| Crystal | System | Theory | Remark | Energy of the saddle point relative to the starting site, without zero-point energy [eV] |
|---|---|---|---|---|
| F out-diffusion at the Si/Ti-terminated C54-TiSi2(131) surface | axes a < b < c, the most weakly bound atom of an adsorbed layer of 9.5 F atoms/nm² (7 per cell), with the others left on the surface, from its most stable site 2.15 to 4.3 Å deep to that up to 2.15 Å deep | BEEF-vdW on rescaled rev-vdW-DF2 geometries | not checked against measurements; metastable, as a structure with a displaced host atom lies lower; the saddle leads to a state with a displaced host atom; not the effective barrier, as the route passes a lower minimum that would trap the atom | 0.81 |